r2SCAN+rVV10 predicts that MnFeAlGaF10 (Cm) has a volume of 11.9 Å³/atom.
SevenNet-l3i5 (machine-learned potential) gives PtAu (P4/mmm) a volume of 16.7 Å³/atom.